Crystal & Symmetry & System & Method & Remark & Result \\
\hline
KFeTi2O6 & C2/c & N substituting for O (site 3 of 3), 1 in 24 & GGA-PBEsol & not the ground state & substitution energy E_sub 4.13 eV \\
tetragonal lead tin sulfide Pb4SnS5 & I4/m & (110) facet, film 13.1 angstroms in thickness & EV93 & - & EA 2.40 eV \\
orthorhombic Sc3CAs & Cmcm & neutral C vacancy (VC), pure-element reservoirs, 30-atom supercell & r2SCAN+SOC & - & E_f 1.75 eV \\
Ni2As & Fm-3m & Ga substituting for As, 12.5% Ga & MS-PBEl & - & density of states within about 0.4 eV of the Fermi energy 0.780 states/eV per atom \\